Relaxed structures from a DFT study of these cases:
- H2 adsorbed on methylated amorphous SiO2 (a model of SiOCH), with 2.8 Si-CH3 and 1.4 OH per nm², carrying the product of O-H* + Mo(MeCp)(CO)2(NO) → O-Mo(CO)2(NO)* + MeCpH
- the reaction Mo(CO)2(NO)* + H2 → MoH(CO)2(NO)* + H* (with that H on an atom that held the fragment) on methylated amorphous SiO2 (a model of SiOCH), with 2.8 Si-CH3 and 1.4 OH per nm², carrying the product of O-H* + Mo(MeCp)(CO)2(NO) → O-Mo(CO)2(NO)* + MeCpH
- the reaction Mo(CO)2(NO)* + H2 → Mo(CO)(NO)(H2)* + CO on methylated amorphous SiO2 (a model of SiOCH), with 2.8 Si-CH3 and 1.4 OH per nm², carrying the product of O-H* + Mo(MeCp)(CO)2(NO) → O-Mo(CO)2(NO)* + MeCpH

They can include metastable forms and reference structures, such as a clean host or a free molecule. Learned potentials proposed many of the starting structures, and made any amorphous part.

A slab (C6H21MoNO59Si29), relaxed in r2SCAN+rVV10 with the first 34 atoms held:
117
Lattice="12.0481 0 0 -0.1842 12.0409 0 0 0 27.5" pbc="T T F"
H 6.495 8.504 6
H 1.397 2.37 6.221
H 5.891 4.253 6.189
H 11.44 11.547 6.236
O 0.269 11.59 6.618
O 0.771 2.226 6.933
O 8.161 3.645 7.092
H 10.634 4.226 7.212
Si 6.606 3.958 7.436
Si 6.571 8.685 7.449
Si 0.771 0.764 7.654
O 7.192 10.182 7.744
H 2.94 4.14 7.884
Si 9.444 3.98 8.027
O 5.941 2.668 8.148
O 7.549 7.546 8.092
O 5.076 8.57 8.086
O 2.237 0.405 8.21
O 6.488 5.182 8.481
O 9.145 0.083 8.704
O 11.695 0.874 8.784
O 9.067 5.368 8.81
O 3.884 10.753 8.875
O 9.703 2.679 8.951
Si 7.654 6.183 8.968
Si 7.948 10.878 9
Si 3.326 0.06 9.346
Si 10.2 1.178 9.301
Si 4.285 9.267 9.312
O 8.806 9.659 9.647
O 2.968 8.441 9.835
O 6.863 11.426 10.101
O 5.329 9.28 10.562
O 2.308 11.819 10.685
Si 3.019 4.305 9.334
O 2.995 5.897 9.492
O 4.47 1.168 9.663
Si 5.371 2.515 9.677
O 4.39 3.752 9.987
O 1.807 3.601 10.155
O 7.3 6.467 10.513
Si 2.839 7.033 10.602
O 6.526 2.618 10.837
O 10.336 1.089 10.9
Si 9.211 9.474 11.206
O 1.407 6.8 11.337
O 10.699 10.01 11.444
O 11.729 3.278 11.548
O 4.128 7.045 11.6
Si 1.301 3.329 11.668
O 9.023 7.961 11.714
Si 7.107 11.464 11.715
O 9.043 3.162 11.845
Si 10.467 2.341 11.915
Si 7.673 7.092 11.947
Si 4.971 8.411 11.924
Si 2.007 0.303 12.127
O 7.955 0.841 12.062
Si 7.592 2.405 12.051
O 8.191 10.347 12.091
O 1.959 1.939 12.222
O 0.316 11.845 12.325
O 6.412 7.97 12.515
O 1.692 4.576 12.665
Si 11.448 10.596 12.748
Si 1.169 6.128 12.807
O 5.884 11.265 12.751
O 3.987 9.268 12.877
O 7.991 5.954 13.024
O 0.328 9.361 13.224
O 2.745 11.641 13.257
O 10.757 1.813 13.397
O 11.728 6.095 13.461
O 7.155 2.736 13.578
H 9.236 3.906 13.764
O 1.942 7.186 13.786
O 10.393 11.207 13.829
Si 3.37 10.31 13.96
Si 1.149 8.52 14.341
Si 6 11.223 14.418
Si 10.396 0.661 14.495
O 9.253 4.342 14.625
Si 8.507 5.8 14.563
H 0.232 2.834 14.681
H 7.069 9.06 14.662
H 8.288 10.326 14.733
O 3.889 2.344 14.84
O 8.872 0.993 14.91
Si 7.464 1.834 14.947
O 9.673 6.897 14.914
O 2.268 9.546 14.883
O 6.328 0.686 14.96
H 0.765 3.266 15.018
Si 11.264 6.578 14.99
C 7.278 10.063 15.037
O 4.541 10.753 14.952
C 2.913 2.018 15.351
H 6.264 5.386 15.437
O 0.036 7.958 15.366
O 11.439 0.796 15.695
C 7.1 6.027 15.719
H 6.76 7.063 15.673
H 7.233 10.04 16.129
Mo 1.19 1.504 16.157
H 11.168 4.444 16.255
H 0.727 5.214 16.345
C 11.698 5.391 16.328
C 7.302 2.758 16.52
H 6.362 3.308 16.56
H 8.127 3.44 16.703
H 7.372 5.813 16.753
N 2.058 0.257 17.111
H 7.282 2.013 17.318
H 11.446 5.857 17.285
C 1.681 2.791 17.541
O 2.469 11.507 17.723
O 1.931 3.52 18.397

A slab (C6H21MoNO59Si29), relaxed in r2SCAN+rVV10 with the first 34 atoms held:
117
Lattice="12.0481 0 0 -0.1842 12.0409 0 0 0 27.5" pbc="T T F"
H 6.495 8.504 6
H 1.397 2.37 6.221
H 5.891 4.253 6.189
H 11.44 11.547 6.236
O 0.269 11.59 6.618
O 0.771 2.226 6.933
O 8.161 3.645 7.092
H 10.634 4.226 7.212
Si 6.606 3.958 7.436
Si 6.571 8.685 7.449
Si 0.771 0.764 7.654
O 7.192 10.182 7.744
H 2.94 4.14 7.884
Si 9.444 3.98 8.027
O 5.941 2.668 8.148
O 7.549 7.546 8.092
O 5.076 8.57 8.086
O 2.237 0.405 8.21
O 6.488 5.182 8.481
O 9.145 0.083 8.704
O 11.695 0.874 8.784
O 9.067 5.368 8.81
O 3.884 10.753 8.875
O 9.703 2.679 8.951
Si 7.654 6.183 8.968
Si 7.948 10.878 9
Si 3.326 0.06 9.346
Si 10.2 1.178 9.301
Si 4.285 9.267 9.312
O 8.806 9.659 9.647
O 2.968 8.441 9.835
O 6.863 11.426 10.101
O 5.329 9.28 10.562
O 2.308 11.819 10.685
Si 3.019 4.3 9.331
O 3.017 5.894 9.471
O 4.473 1.163 9.662
Si 5.368 2.513 9.672
O 4.386 3.745 9.99
O 1.803 3.603 10.149
O 7.305 6.461 10.517
Si 2.85 7.025 10.582
O 6.534 2.619 10.818
O 10.327 1.088 10.903
Si 9.203 9.476 11.209
O 1.406 6.795 11.289
O 11.72 3.273 11.529
O 10.686 10.016 11.464
O 4.132 7.036 11.588
Si 1.291 3.322 11.662
O 9.018 7.964 11.718
Si 7.096 11.464 11.715
Si 10.467 2.338 11.923
O 9.038 3.156 11.867
Si 4.967 8.405 11.92
Si 7.581 2.406 12.043
Si 7.673 7.09 11.953
Si 1.998 0.297 12.128
O 7.941 0.842 12.068
O 8.177 10.346 12.094
O 1.947 1.929 12.206
O 0.312 11.825 12.331
O 6.407 7.964 12.517
O 1.676 4.578 12.644
O 5.866 11.266 12.744
Si 1.155 6.128 12.753
Si 11.425 10.6 12.774
O 3.973 9.258 12.867
O 8.005 5.966 13.04
O 0.263 9.353 13.292
O 2.729 11.631 13.266
O 10.772 1.825 13.409
O 11.694 6.138 13.356
O 7.09 2.749 13.55
H 9.209 3.883 13.747
O 1.929 7.177 13.742
O 10.376 11.236 13.849
Si 3.351 10.29 13.955
Si 1.131 8.483 14.35
Si 5.969 11.24 14.41
Si 10.352 0.694 14.495
O 9.177 4.279 14.628
Si 8.503 5.77 14.58
H 7.065 9.1 14.677
H 8.274 10.376 14.736
O 6.257 0.715 14.94
O 8.814 1.024 14.868
Si 7.404 1.858 14.922
Si 11.305 6.483 14.938
O 2.255 9.515 14.88
O 4.526 10.729 14.946
O 2.923 2.638 15.011
O 9.713 6.802 14.973
C 7.266 10.107 15.043
H 6.234 5.447 15.434
O 0.063 7.854 15.392
N 2.129 2.065 15.642
H 11.447 4.161 15.718
C 7.097 6.046 15.728
H 6.804 7.097 15.689
O 11.302 0.802 15.781
H 0.905 5.057 16.024
C 11.861 5.116 16.041
H 7.218 10.093 16.135
C 7.235 2.769 16.505
H 6.306 3.338 16.538
Mo 0.955 1.21 16.69
H 8.07 3.432 16.709
H 7.35 5.812 16.762
H 11.559 5.297 17.075
H 7.182 2.014 17.293
C 2.465 0.136 17.357
O 3.148 11.518 17.722
H 11.532 0.093 18.025
C 1.45 2.496 18.081
H 0.057 0.241 18.499
O 1.698 3.302 18.865

A slab (C6H19MoNO59Si29), relaxed in r2SCAN+rVV10 with the first 34 atoms held:
115
Lattice="12.0481 0 0 -0.1842 12.0409 0 0 0 27.5" pbc="T T F"
H 6.495 8.504 6
H 1.397 2.37 6.221
H 5.891 4.253 6.189
H 11.44 11.547 6.236
O 0.269 11.59 6.618
O 0.771 2.226 6.933
O 8.161 3.645 7.092
H 10.634 4.226 7.212
Si 6.606 3.958 7.436
Si 6.571 8.685 7.449
Si 0.771 0.764 7.654
O 7.192 10.182 7.744
H 2.94 4.14 7.884
Si 9.444 3.98 8.027
O 5.941 2.668 8.148
O 7.549 7.546 8.092
O 5.076 8.57 8.086
O 2.237 0.405 8.21
O 6.488 5.182 8.481
O 9.145 0.083 8.704
O 11.695 0.874 8.784
O 9.067 5.368 8.81
O 3.884 10.753 8.875
O 9.703 2.679 8.951
Si 7.654 6.183 8.968
Si 7.948 10.878 9
Si 3.326 0.06 9.346
Si 10.2 1.178 9.301
Si 4.285 9.267 9.312
O 8.806 9.659 9.647
O 2.968 8.441 9.835
O 6.863 11.426 10.101
O 5.329 9.28 10.562
O 2.308 11.819 10.685
Si 3.023 4.3 9.331
O 3.02 5.895 9.469
O 4.471 1.164 9.662
Si 5.369 2.512 9.673
O 4.39 3.747 9.99
O 1.811 3.601 10.154
O 7.307 6.46 10.517
Si 2.851 7.024 10.581
O 6.529 2.611 10.824
O 10.328 1.089 10.901
Si 9.202 9.476 11.21
O 1.408 6.788 11.286
O 11.72 3.276 11.521
O 10.682 10.024 11.471
O 4.132 7.037 11.589
Si 1.291 3.324 11.663
O 9.022 7.963 11.716
Si 7.097 11.465 11.716
O 9.032 3.162 11.849
Si 10.46 2.348 11.909
Si 4.97 8.405 11.921
Si 7.581 2.403 12.046
Si 7.676 7.088 11.953
Si 2 0.296 12.128
O 7.948 0.839 12.071
O 8.174 10.343 12.094
O 1.944 1.93 12.219
O 0.312 11.83 12.341
O 6.409 7.963 12.516
O 1.673 4.575 12.652
O 5.867 11.27 12.745
Si 1.154 6.128 12.753
Si 11.423 10.603 12.782
O 3.979 9.259 12.869
O 8.008 5.965 13.04
O 0.261 9.356 13.298
O 2.729 11.63 13.266
O 10.756 1.836 13.396
O 11.692 6.141 13.353
O 7.107 2.743 13.558
O 1.929 7.18 13.738
H 9.202 3.883 13.751
O 10.378 11.245 13.86
Si 3.356 10.29 13.957
Si 1.132 8.484 14.352
Si 5.977 11.237 14.412
Si 10.361 0.709 14.494
O 9.178 4.282 14.631
Si 8.501 5.772 14.583
H 7.076 9.092 14.661
H 8.278 10.372 14.743
O 6.283 0.706 14.947
O 8.838 1.037 14.906
Si 7.416 1.861 14.938
O 3.56 2.534 14.949
Si 11.303 6.484 14.937
O 2.259 9.513 14.877
O 4.528 10.737 14.947
O 9.713 6.804 14.972
C 7.269 10.096 15.039
H 6.233 5.446 15.435
O 0.066 7.851 15.391
N 2.645 2.068 15.505
O 11.389 0.866 15.722
H 11.415 4.165 15.722
C 7.094 6.049 15.727
H 6.797 7.099 15.683
H 0.903 5.03 15.984
C 11.861 5.111 16.031
H 7.215 10.071 16.13
Mo 1.153 1.361 16.234
C 7.226 2.777 16.513
H 6.292 3.339 16.532
H 8.055 3.447 16.723
H 7.347 5.821 16.762
C 2.304 0.068 17.13
H 11.593 5.298 17.073
H 7.173 2.027 17.305
O 2.777 11.338 17.672
C 1.476 2.518 17.76
O 1.641 3.219 18.658

A slab (C6H21MoNO59Si29), relaxed in r2SCAN+rVV10 with the first 34 atoms held:
117
Lattice="12.0481 0 0 -0.1842 12.0409 0 0 0 27.5" pbc="T T F"
H 6.495 8.504 6
H 1.397 2.37 6.221
H 5.891 4.253 6.189
H 11.44 11.547 6.236
O 0.269 11.59 6.618
O 0.771 2.226 6.933
O 8.161 3.645 7.092
H 10.634 4.226 7.212
Si 6.606 3.958 7.436
Si 6.571 8.685 7.449
Si 0.771 0.764 7.654
O 7.192 10.182 7.744
H 2.94 4.14 7.884
Si 9.444 3.98 8.027
O 5.941 2.668 8.148
O 7.549 7.546 8.092
O 5.076 8.57 8.086
O 2.237 0.405 8.21
O 6.488 5.182 8.481
O 9.145 0.083 8.704
O 11.695 0.874 8.784
O 9.067 5.368 8.81
O 3.884 10.753 8.875
O 9.703 2.679 8.951
Si 7.654 6.183 8.968
Si 7.948 10.878 9
Si 3.326 0.06 9.346
Si 10.2 1.178 9.301
Si 4.285 9.267 9.312
O 8.806 9.659 9.647
O 2.968 8.441 9.835
O 6.863 11.426 10.101
O 5.329 9.28 10.562
O 2.308 11.819 10.685
Si 3.019 4.305 9.333
O 2.995 5.897 9.492
O 4.47 1.168 9.663
Si 5.371 2.515 9.677
O 4.39 3.751 9.987
O 1.807 3.601 10.155
O 7.3 6.467 10.512
Si 2.84 7.032 10.601
O 6.526 2.618 10.838
O 10.337 1.089 10.9
Si 9.211 9.474 11.206
O 1.407 6.8 11.336
O 10.699 10.011 11.444
O 11.729 3.278 11.548
O 4.129 7.045 11.599
Si 1.3 3.329 11.668
O 9.024 7.961 11.714
Si 7.107 11.464 11.715
O 9.043 3.161 11.847
Si 10.467 2.341 11.915
Si 7.673 7.092 11.947
Si 4.971 8.411 11.924
Si 2.007 0.303 12.127
O 7.956 0.841 12.062
Si 7.592 2.405 12.052
O 8.191 10.347 12.091
O 1.959 1.939 12.222
O 0.316 11.845 12.326
O 6.412 7.971 12.515
O 1.692 4.577 12.664
Si 11.448 10.596 12.749
Si 1.169 6.128 12.806
O 5.884 11.266 12.752
O 3.986 9.268 12.876
O 7.991 5.955 13.024
O 0.327 9.361 13.224
O 2.746 11.641 13.256
O 10.758 1.812 13.398
O 11.728 6.096 13.459
O 7.154 2.734 13.579
H 9.235 3.907 13.762
O 1.942 7.186 13.785
O 10.393 11.207 13.83
Si 3.37 10.309 13.959
Si 1.149 8.52 14.341
Si 6 11.224 14.419
Si 10.397 0.66 14.496
O 9.252 4.342 14.624
Si 8.507 5.8 14.563
H 0.234 2.831 14.68
H 7.065 9.06 14.672
H 8.287 10.324 14.728
O 3.892 2.352 14.835
O 8.873 0.992 14.91
Si 7.464 1.833 14.948
O 9.674 6.896 14.915
O 2.268 9.545 14.883
O 6.327 0.686 14.964
H 0.771 3.262 15.013
Si 11.264 6.577 14.988
C 7.278 10.064 15.039
O 4.541 10.751 14.952
C 2.917 2.023 15.347
H 6.263 5.389 15.437
O 0.036 7.957 15.366
O 11.44 0.796 15.696
C 7.1 6.028 15.719
H 6.762 7.065 15.675
H 7.239 10.049 16.131
Mo 1.194 1.506 16.151
H 11.172 4.44 16.246
H 0.73 5.213 16.341
C 11.699 5.388 16.324
C 7.307 2.761 16.52
H 6.368 3.313 16.562
H 8.134 3.442 16.699
H 7.372 5.813 16.753
N 2.064 0.26 17.105
H 7.289 2.018 17.321
H 11.446 5.849 17.282
C 1.681 2.793 17.536
O 2.481 11.513 17.716
O 1.927 3.523 18.392

A slab (C6H21MoNO59Si29), relaxed in r2SCAN+rVV10 with the first 34 atoms held:
117
Lattice="12.0481 0 0 -0.1842 12.0409 0 0 0 27.5" pbc="T T F"
H 6.495 8.504 6
H 1.397 2.37 6.221
H 5.891 4.253 6.189
H 11.44 11.547 6.236
O 0.269 11.59 6.618
O 0.771 2.226 6.933
O 8.161 3.645 7.092
H 10.634 4.226 7.212
Si 6.606 3.958 7.436
Si 6.571 8.685 7.449
Si 0.771 0.764 7.654
O 7.192 10.182 7.744
H 2.94 4.14 7.884
Si 9.444 3.98 8.027
O 5.941 2.668 8.148
O 7.549 7.546 8.092
O 5.076 8.57 8.086
O 2.237 0.405 8.21
O 6.488 5.182 8.481
O 9.145 0.083 8.704
O 11.695 0.874 8.784
O 9.067 5.368 8.81
O 3.884 10.753 8.875
O 9.703 2.679 8.951
Si 7.654 6.183 8.968
Si 7.948 10.878 9
Si 3.326 0.06 9.346
Si 10.2 1.178 9.301
Si 4.285 9.267 9.312
O 8.806 9.659 9.647
O 2.968 8.441 9.835
O 6.863 11.426 10.101
O 5.329 9.28 10.562
O 2.308 11.819 10.685
Si 3.018 4.299 9.33
O 3.016 5.894 9.47
O 4.473 1.163 9.662
Si 5.368 2.513 9.671
O 4.385 3.745 9.99
O 1.802 3.602 10.148
O 7.306 6.461 10.517
Si 2.85 7.024 10.581
O 6.534 2.62 10.816
O 10.326 1.087 10.903
Si 9.203 9.477 11.21
O 1.406 6.796 11.287
O 11.721 3.27 11.531
O 10.684 10.019 11.468
O 4.133 7.035 11.587
Si 1.292 3.321 11.661
O 9.019 7.965 11.718
Si 7.095 11.465 11.715
Si 10.466 2.337 11.923
O 9.038 3.156 11.866
Si 4.967 8.404 11.92
Si 7.58 2.408 12.041
Si 7.674 7.09 11.953
Si 1.999 0.296 12.128
O 7.939 0.842 12.068
O 8.176 10.346 12.094
O 1.95 1.929 12.206
O 0.313 11.827 12.335
O 6.407 7.964 12.517
O 1.677 4.578 12.642
O 5.865 11.266 12.744
Si 1.155 6.127 12.751
Si 11.425 10.601 12.778
O 3.972 9.255 12.866
O 8.007 5.966 13.04
O 0.262 9.353 13.295
O 2.73 11.629 13.266
O 10.768 1.823 13.41
O 11.695 6.138 13.353
O 7.087 2.753 13.548
H 9.208 3.881 13.749
O 1.929 7.177 13.739
O 10.378 11.237 13.855
Si 3.351 10.288 13.955
Si 1.132 8.481 14.35
Si 5.967 11.244 14.41
Si 10.344 0.696 14.497
O 9.176 4.278 14.63
Si 8.504 5.77 14.581
H 7.066 9.107 14.685
H 8.275 10.383 14.735
O 6.248 0.72 14.936
O 8.805 1.024 14.864
Si 7.397 1.861 14.919
Si 11.307 6.479 14.937
O 2.257 9.512 14.881
O 4.526 10.726 14.946
O 2.892 2.677 15.02
O 9.716 6.8 14.973
C 7.268 10.116 15.046
H 6.233 5.454 15.433
O 0.066 7.85 15.392
N 2.108 2.084 15.645
H 11.455 4.153 15.704
C 7.098 6.048 15.728
H 6.809 7.101 15.692
O 11.284 0.809 15.79
H 0.908 5.052 16.02
C 11.864 5.108 16.034
H 7.223 10.107 16.138
C 7.231 2.771 16.503
H 6.307 3.349 16.534
Mo 0.949 1.199 16.685
H 8.072 3.426 16.709
H 7.35 5.81 16.762
H 11.558 5.28 17.069
H 7.171 2.016 17.291
C 2.488 0.168 17.359
O 3.189 11.579 17.73
H 11.536 0.066 18.02
C 1.392 2.496 18.078
H 0.077 0.187 18.481
O 1.607 3.31 18.864

A slab (C6H19MoNO59Si29), relaxed in r2SCAN+rVV10 with the first 34 atoms held:
115
Lattice="12.0481 0 0 -0.1842 12.0409 0 0 0 27.5" pbc="T T F"
H 6.495 8.504 6
H 1.397 2.37 6.221
H 5.891 4.253 6.189
H 11.44 11.547 6.236
O 0.269 11.59 6.618
O 0.771 2.226 6.933
O 8.161 3.645 7.092
H 10.634 4.226 7.212
Si 6.606 3.958 7.436
Si 6.571 8.685 7.449
Si 0.771 0.764 7.654
O 7.192 10.182 7.744
H 2.94 4.14 7.884
Si 9.444 3.98 8.027
O 5.941 2.668 8.148
O 7.549 7.546 8.092
O 5.076 8.57 8.086
O 2.237 0.405 8.21
O 6.488 5.182 8.481
O 9.145 0.083 8.704
O 11.695 0.874 8.784
O 9.067 5.368 8.81
O 3.884 10.753 8.875
O 9.703 2.679 8.951
Si 7.654 6.183 8.968
Si 7.948 10.878 9
Si 3.326 0.06 9.346
Si 10.2 1.178 9.301
Si 4.285 9.267 9.312
O 8.806 9.659 9.647
O 2.968 8.441 9.835
O 6.863 11.426 10.101
O 5.329 9.28 10.562
O 2.308 11.819 10.685
Si 3.023 4.3 9.331
O 3.02 5.895 9.469
O 4.471 1.164 9.662
Si 5.369 2.512 9.673
O 4.39 3.747 9.99
O 1.811 3.601 10.154
O 7.307 6.46 10.517
Si 2.851 7.024 10.581
O 6.529 2.611 10.824
O 10.328 1.089 10.901
Si 9.203 9.476 11.21
O 1.408 6.788 11.286
O 11.721 3.275 11.521
O 10.683 10.023 11.471
O 4.132 7.037 11.589
Si 1.291 3.323 11.663
O 9.022 7.963 11.716
Si 7.097 11.465 11.716
O 9.032 3.162 11.849
Si 10.46 2.347 11.909
Si 4.97 8.405 11.921
Si 7.581 2.403 12.045
Si 7.676 7.088 11.953
Si 2 0.296 12.128
O 7.948 0.839 12.071
O 8.175 10.343 12.094
O 1.945 1.93 12.219
O 0.312 11.83 12.342
O 6.409 7.963 12.516
O 1.673 4.576 12.652
O 5.867 11.27 12.745
Si 1.154 6.128 12.753
Si 11.423 10.603 12.782
O 3.979 9.259 12.869
O 8.008 5.965 13.04
O 0.26 9.356 13.298
O 2.73 11.63 13.267
O 10.755 1.836 13.396
O 11.693 6.14 13.353
O 7.107 2.744 13.558
O 1.929 7.18 13.738
H 9.202 3.883 13.753
O 10.377 11.245 13.859
Si 3.356 10.29 13.957
Si 1.132 8.484 14.352
Si 5.977 11.237 14.412
Si 10.36 0.708 14.493
O 9.177 4.282 14.632
Si 8.502 5.772 14.583
H 7.076 9.093 14.663
H 8.278 10.373 14.742
O 6.28 0.707 14.946
O 8.836 1.036 14.905
Si 7.415 1.861 14.937
Si 11.304 6.483 14.938
O 2.259 9.513 14.877
O 4.528 10.737 14.947
O 3.549 2.55 14.975
O 9.713 6.804 14.972
C 7.27 10.098 15.04
H 6.232 5.451 15.433
O 0.067 7.85 15.392
N 2.638 2.074 15.529
O 11.387 0.864 15.722
H 11.416 4.164 15.721
C 7.094 6.051 15.727
H 6.8 7.102 15.686
H 0.903 5.03 15.985
C 11.861 5.11 16.032
H 7.217 10.074 16.131
Mo 1.147 1.355 16.248
C 7.226 2.778 16.512
H 6.295 3.345 16.529
H 8.058 3.442 16.725
H 7.346 5.819 16.762
C 2.3 0.057 17.137
H 11.593 5.295 17.074
H 7.166 2.027 17.304
O 2.773 11.326 17.676
C 1.455 2.499 17.787
O 1.609 3.188 18.696

A slab (C5H21MoNO58Si29), relaxed in r2SCAN+rVV10 with the first 34 atoms held:
115
Lattice="12.0481 0 0 -0.1842 12.0409 0 0 0 27.5" pbc="T T F"
H 6.495 8.504 6
H 1.397 2.37 6.221
H 5.891 4.253 6.189
H 11.44 11.547 6.236
O 0.269 11.59 6.618
O 0.771 2.226 6.933
O 8.161 3.645 7.092
H 10.634 4.226 7.212
Si 6.606 3.958 7.436
Si 6.571 8.685 7.449
Si 0.771 0.764 7.654
O 7.192 10.182 7.744
H 2.94 4.14 7.884
Si 9.444 3.98 8.027
O 5.941 2.668 8.148
O 7.549 7.546 8.092
O 5.076 8.57 8.086
O 2.237 0.405 8.21
O 6.488 5.182 8.481
O 9.145 0.083 8.704
O 11.695 0.874 8.784
O 9.067 5.368 8.81
O 3.884 10.753 8.875
O 9.703 2.679 8.951
Si 7.654 6.183 8.968
Si 7.948 10.878 9
Si 3.326 0.06 9.346
Si 10.2 1.178 9.301
Si 4.285 9.267 9.312
O 8.806 9.659 9.647
O 2.968 8.441 9.835
O 6.863 11.426 10.101
O 5.329 9.28 10.562
O 2.308 11.819 10.685
Si 3.02 4.299 9.331
O 3.017 5.894 9.471
O 4.471 1.164 9.661
Si 5.368 2.513 9.672
O 4.389 3.747 9.989
O 1.808 3.598 10.15
O 7.308 6.46 10.518
Si 2.849 7.024 10.581
O 6.529 2.612 10.822
O 10.327 1.088 10.901
Si 9.202 9.477 11.21
O 1.406 6.795 11.287
O 11.721 3.274 11.523
O 10.683 10.022 11.472
O 4.132 7.037 11.588
Si 1.292 3.322 11.662
O 9.022 7.964 11.716
Si 7.096 11.465 11.715
O 9.032 3.162 11.849
Si 10.461 2.347 11.91
Si 4.97 8.403 11.92
Si 7.581 2.405 12.043
Si 7.678 7.088 11.954
Si 2 0.297 12.128
O 7.946 0.84 12.071
O 8.173 10.343 12.094
O 1.946 1.929 12.213
O 0.313 11.829 12.341
O 6.41 7.961 12.516
O 1.675 4.579 12.643
O 5.865 11.27 12.745
Si 1.155 6.128 12.752
Si 11.423 10.604 12.782
O 3.982 9.256 12.872
O 8.013 5.967 13.041
O 0.26 9.358 13.303
O 2.731 11.626 13.263
O 10.753 1.836 13.398
O 11.695 6.14 13.356
O 7.104 2.746 13.555
O 1.93 7.181 13.736
H 9.207 3.881 13.753
O 10.375 11.245 13.858
Si 3.356 10.289 13.956
Si 1.133 8.482 14.352
Si 5.973 11.241 14.411
Si 10.354 0.708 14.49
O 9.178 4.279 14.633
Si 8.506 5.771 14.584
H 7.07 9.097 14.667
H 8.275 10.375 14.735
O 6.273 0.711 14.946
O 8.829 1.034 14.902
Si 7.41 1.863 14.934
Si 11.31 6.478 14.942
O 2.262 9.511 14.881
O 3.26 2.764 14.995
O 9.719 6.799 14.978
C 7.268 10.102 15.039
O 4.526 10.735 14.951
H 6.235 5.449 15.433
O 0.07 7.848 15.395
N 2.443 2.149 15.572
O 11.372 0.852 15.731
H 11.433 4.157 15.725
C 7.097 6.05 15.726
H 6.804 7.101 15.683
H 0.912 5.027 15.991
C 11.87 5.106 16.036
H 7.221 10.082 16.131
Mo 1.118 1.257 16.359
C 7.223 2.779 16.509
H 6.288 3.34 16.529
H 8.051 3.449 16.718
H 2.07 11.998 16.661
H 7.348 5.82 16.762
H 11.597 5.291 17.077
H 7.171 2.029 17.302
H 2.255 0.476 17.457
C 1.437 2.385 17.903
O 1.592 3.091 18.802
